Simulation summary

Q: What does r2SCAN+rVV10 give for a Mo(110) (Im3̄m)/SrN₂O₆(110) (Pa3̄) stack?
A: The shortest distance across is 1.83 Å and the interface dipole is 0.692 eV.

Q: What does r2SCAN+rVV10 give for a Cu(100) (Fm3̄m)/BaO(100) (Fm3̄m) stack?
A: The shortest distance across is 1.99 Å and the interface dipole is 2.80 eV.

Q: What does r²SCAN give for the interface between VGe₂ and Si(111)?
A: The interface energy is 0.918 J/m².

Task: estimate the r2SCAN+rVV10 result for an IrSi(010) (Pnma)/NiSi(001) (Pnma) stack.
Answer: work of separation 3.35 J/m², shortest distance across 2.27 Å and contact potential 0.344 eV

Task: estimate the a dielectric-dependent hybrid with spin–orbit coupling result for the junction between BaTi0.75Sn0.25O3 and Sr0.5Ba0.5TiO3, strained to BaTi0.75Sn0.25O3 (001) (remark: this method failed a lab check: barrier for electrons).
Answer: electron barrier from the first layer into the second 0.0119 eV

Q: What does r2SCAN+rVV10 give for Fm-3m TiN(100) on P3121 Te(10-10) (remark: this method failed a lab check: work of separation)?
A: The work of separation is 0.788 J/m².

Q: What does HSE06 with spin–orbit coupling give for the junction between Al₀.₈₇₅Ga₀.₁₂₅P₀.₆₈₇₅Sb₀.₃₁₂₅ and GaP₀.₉₃₇₅As₀.₀₆₂₅, strained to AlAs₀.₄₃₇₅P₀.₅₆₂₅ (001)?
A: The electron barrier from the first layer into the second is 0.283 eV, the hole barrier from the first layer into the second is 0.408 eV, the calculated first layer's gap is 1.21 eV and the calculated second layer's gap is 1.90 eV.

Q: What does r2SCAN+rVV10 give for a MoSi₂(101) (I4/mmm)/La₂Hf₂O₇(110) (Fd3̄m) stack, fit 2?
A: The shortest distance across is 1.68 Å and the interface dipole is 1.98 eV.

Q: What does r2SCAN+rVV10 give for a Be(0001) (P6₃/mmc)/VNi₃(112) (I4/mmm) stack?
A: The work of separation is 4.58 J/m², the shortest distance across is 2.09 Å and the contact potential is 0.251 eV.

Q: What does r²SCAN give for the (30-31) surface of ScFeGe (space group P-62m)?
A: The surface energy is 1.73 J/m².

Q: What does HSE06 with r2SCAN's spin-orbit shift give for GaS/MoS₂ bilayer?
A: The calculated lower sheet's gap is 2.07 eV and the calculated upper sheet's gap is 3.30 eV.

Task: estimate the r2SCAN+rVV10 result for a ScPt(110) (Pm3̄m)/BeSe(110) (F4̄3m) stack.
Answer: shortest distance across 2.37 Å and interface dipole -0.382 eV

Q: What does r2SCAN+rVV10 give for a PrOI(001) (P4/nmm)/PdP₂O₆(010) (Pmna) stack?
A: The shortest distance across is 3.02 Å.

Q: What does r2SCAN+rVV10 give for R-3 La4Ti3O12(10-14) on I41/a BaMoO4(001)?
A: The work of separation is 0.958 J/m², the shortest distance across is 2.41 Å and the interface dipole is -0.250 eV.

Task: estimate the r2SCAN+rVV10 result for a Pt(100) (Fm3̄m)/CaZrO₃(010) (Pnma) stack.
Answer: shortest distance across 2.05 Å and interface dipole 1.29 eV

Task: estimate the r2SCAN+rVV10 result for Fm-3m NbN(100) on Fm-3m PbSe(100) (remark: this method failed a lab check: work of separation).
Answer: work of separation 0.991 J/m²